{"formula": "CaMgS2", "sg": "Imma", "xc": "DFT (LDA)", "remark": "doubtful: it includes the strain energy of another functional's geometry", "configurational energy (R-3m ordering taken as zero) [meV atom⁻¹]": 21.03}